Computed values

We ran r2SCAN+rVV10 on orthorhombic ordered CsBr0.25Cl0.75 [Cmmm] and found that its Cs 5p orbital occupancy per atom is 6.0, its centre of gravity of the occupied Cs 5p states with respect to the top of the valence band is -6.06 eV, its Br 4p orbital occupancy per atom is 5.8, its centre of gravity of the occupied Br 4p states with respect to the top of the valence band is -0.14 eV, its Cl 3p orbital occupancy per atom is 5.8 and its centre of gravity of the occupied Cl 3p states with respect to the top of the valence band is -0.49 eV.

When AgIn2GaSn [P4/nmm] is calculated with DFT (r2SCAN), the Ga 4s orbital occupancy per atom is 1.3, the band center ε_4s − E_F of occupied Ga states is -5.49 eV, the Ga 4p orbital occupancy per atom is 1.8, the band center ε_4p − E_F of occupied Ga states is -4.00 eV, the Sn 5s orbital occupancy per atom is 1.5 and the band center ε_5s − E_F of occupied Sn states is -6.64 eV.

We ran r2SCAN+rVV10 on rhombohedral NpSc3K3S8 [R-3m] and found that its S 3p orbital occupancy per atom is 4.8 and its centre of gravity of the occupied S 3p states with respect to the top of the valence band is -2.34 eV.

We ran r2SCAN+rVV10 on monoclinic Sr2SbO2Te2 [C2/m] and found that its Te 5s orbital occupancy per atom is 1.9, its band center ε_5s − E_F of occupied Te states is -11.08 eV, its Te 5p orbital occupancy per atom is 4.7 and its band center ε_5p − E_F of occupied Te states is -2.42 eV.

When monoclinic Al3GdCaO7 [P21] is calculated with DFT (r2SCAN), the Gd 5d orbital occupancy per atom is 1.1, the centre of gravity of the occupied Gd 5d states with respect to the top of the valence band is -2.18 eV, the Gd 4f orbital occupancy per atom is 7.1, the centre of gravity of the occupied Gd 4f states with respect to the top of the valence band is -2.20 eV, the Al 3p orbital occupancy per atom is 0.7 and the centre of gravity of the occupied Al 3p states with respect to the top of the valence band is -2.92 eV.

We ran DFT (r2SCAN) on orthorhombic Zn5Rh6Cr [Cmmm] and found that its Cr 3d orbital occupancy per atom is 4.8, its band center ε_3d − E_F of occupied Cr states is -2.09 eV, its Rh 4d orbital occupancy per atom is 8.6, its band center ε_4d − E_F of occupied Rh states is -2.19 eV, its Zn 3d orbital occupancy per atom is 10 and its band center ε_3d − E_F of occupied Zn states is -6.78 eV.

When tetragonal SnFe2MnN [P4/mmm] is calculated with DFT (r2SCAN), the Mn 3d orbital occupancy per atom is 5.7, the band center ε_3d − E_F of occupied Mn states is -3.02 eV, the Fe 3d orbital occupancy per atom is 6.7, the band center ε_3d − E_F of occupied Fe states is -2.82 eV, the Sn 5s orbital occupancy per atom is 1.5 and the band center ε_5s − E_F of occupied Sn states is -8.63 eV.

We ran DFT (r2SCAN) on monoclinic ZnLaC [C2/m] and found that its La 5d orbital occupancy per atom is 2.2, its band center ε_5d − E_F of occupied La states is -2.34 eV, its La 4f orbital occupancy per atom is 0.2, its band center ε_4f − E_F of occupied La states is -1.94 eV, its Zn 3d orbital occupancy per atom is 10 and its band center ε_3d − E_F of occupied Zn states is -7.24 eV.

We ran DFT (r2SCAN) on Ti5Fe4In [P4/mmm] and found that its Ti 3d orbital occupancy per atom is 2.9, its band center ε_3d − E_F of occupied Ti states is -1.91 eV, its Fe 3d orbital occupancy per atom is 6.9, its band center ε_3d − E_F of occupied Fe states is -2.09 eV, its In 5s orbital occupancy per atom is 1.1 and its band center ε_5s − E_F of occupied In states is -6.25 eV.

When triclinic vanadium sesquioxide [P1] is calculated with r2SCAN+U, the V 3d orbital occupancy per atom is 3.1, the centre of gravity of the occupied V 3d states with respect to the top of the valence band is -2.54 eV, the O 2p orbital occupancy per atom is 5.0 and the centre of gravity of the occupied O 2p states with respect to the top of the valence band is -4.66 eV.

We ran DFT (r2SCAN) on monoclinic HgKF2 [Pm] and found that its K 3p orbital occupancy per atom is 6.0, its centre of gravity of the occupied K 3p states with respect to the top of the valence band is -11.08 eV, its Hg 5d orbital occupancy per atom is 9.9, its centre of gravity of the occupied Hg 5d states with respect to the top of the valence band is -4.85 eV, its F 2p orbital occupancy per atom is 5.8 and its centre of gravity of the occupied F 2p states with respect to the top of the valence band is -2.10 eV.

When tetragonal Hf3Ac2K2O10 [I4/mmm] is calculated with DFT (r2SCAN), the K 3p orbital occupancy per atom is 6.0, the centre of gravity of the occupied K 3p states with respect to the top of the valence band is -11.56 eV, the Ac 6d orbital occupancy per atom is 1.0, the centre of gravity of the occupied Ac 6d states with respect to the top of the valence band is -2.55 eV, the Ac 5f orbital occupancy per atom is 0.4 and the centre of gravity of the occupied Ac 5f states with respect to the top of the valence band is -2.04 eV.